{"compound": "Ge5MoRh4", "space_group": "P4/mmm", "method": "PET-OMat-S (machine-learned potential)", "lowest optical phonon at the zone centre (negative if imaginary) [cm⁻¹]": 24.27}
{"compound": "ScAuLiAl intermetallic", "space_group": "F-43m", "method": "MACE-MPA-0 (machine-learned potential)", "lowest optical phonon at the zone centre (negative if imaginary) [cm⁻¹]": 150.9}
{"compound": "potassium thorium oxide K4ThO4", "space_group": "C2/m", "method": "SevenNet-l3i5+D3(BJ) (machine-learned potential)", "lowest optical phonon at the zone centre (negative if imaginary) [cm⁻¹]": 93.01}
{"compound": "lead copper tungsten oxide Pb2CuWO6", "space_group": "Fm-3m", "method": "CHGNet 0.3.0 (machine-learned potential)", "lowest optical phonon at the zone centre (negative if imaginary) [cm⁻¹]": -201.2}
{"compound": "La4Ni6Au2SiGe7", "space_group": "I-42m", "method": "SevenNet-0 (machine-learned potential)", "lowest optical phonon at the zone centre (negative if imaginary) [cm⁻¹]": 32.91}
{"compound": "C2H9N4O4As", "space_group": "Cc", "system": "at 1 GPa", "method": "rVV10", "lowest optical phonon at the zone centre (negative if imaginary) [cm⁻¹]": 39.36}
{"compound": "chromium carbide CrC", "space_group": "Fm-3m", "system": "-2% equibiaxial strain in (001)", "method": "DFT (r2SCAN)", "remark": "doubtful", "lowest optical phonon at the zone centre (negative if imaginary) [cm⁻¹]": 375.9}
{"compound": "Al2PAs", "space_group": "P-4m2", "system": "fixed Ga2PAs cell", "method": "CHGNet 0.3.0 (machine-learned potential)", "lowest optical phonon at the zone centre (negative if imaginary) [cm⁻¹]": 27.07}
{"compound": "BaYCuS2Te", "space_group": "Cmcm", "method": "PET-OMAD-S (machine-learned potential)", "lowest optical phonon at the zone centre (negative if imaginary) [cm⁻¹]": 27.90}
{"compound": "Hg2SSe", "space_group": "I41/amd", "method": "MACE-MPA-0 (machine-learned potential)", "lowest optical phonon at the zone centre (negative if imaginary) [cm⁻¹]": 36.31}
{"compound": "CsIO3", "space_group": "R3m", "system": "-1.6% biaxial strain in the (0001) plane", "method": "DFT (PBEsol)", "lowest optical phonon at the zone centre (negative if imaginary) [cm⁻¹]": 82.50}
{"compound": "C14H10N2", "space_group": "P21/c", "system": "at 1 GPa", "method": "HSE06+D3(BJ)", "lowest optical phonon at the zone centre (negative if imaginary) [cm⁻¹]": 60.28}
{"compound": "SrNdPd2As2", "space_group": "Imm2", "method": "MACE-MPA-0 (machine-learned potential)", "lowest optical phonon at the zone centre (negative if imaginary) [cm⁻¹]": 36.55}
{"compound": "C8O4Te2", "space_group": "Pnnm", "method": "rVV10", "lowest optical phonon at the zone centre (negative if imaginary) [cm⁻¹]": 21.25}
{"compound": "hafnium tungsten nitride HfWN", "space_group": "P4/nmm", "method": "DFT (PBEsol)", "lowest optical phonon at the zone centre (negative if imaginary) [cm⁻¹]": 109.0}
{"compound": "GeBiTe3", "space_group": "P-31m", "method": "MACE-MPA-0+D3(BJ) (machine-learned potential)", "lowest optical phonon at the zone centre (negative if imaginary) [cm⁻¹]": 27.43}